Calculated properties

DFT (LDA) gives tetragonal Ta2Si (I4/mcm) (at 12 GPa) a computed E_g of 0.00 eV. Measurements on Ta2Si (I4/mcm) at ambient pressure find a band gap of 0 eV (metallic, no gap).
PET-OMat-S (machine-learned potential) predicts that tetragonal GaBP2 (P-4m2) (at 3 GPa) has an isotropic average of the lattice thermal conductivity tensor at 300 K of 78.22 W/mK, a lattice thermal conductivity perpendicular to the c axis at 300 K of 85.88 W/mK, a phonon thermal conductivity along the c-axis at 300 K of 62.91 W/mK and an isotropic average of the lattice thermal conductivity tensor at 300 K in the absence of isotopic disorder of 86.03 W/mK.
HSE06@PBE gives Cs2TeI6 (Fm-3m) (+2.4% biaxial strain in the (001) plane) a computed minimum direct energy gap of 2.215 eV.
DFT-r2SCAN gives tetragonal NbRuPtTi (P4mm) (remark: doubtful) a density of electronic states g(E) within roughly 0.2 eV on either side of the Fermi level of 0.415 states/eV per atom.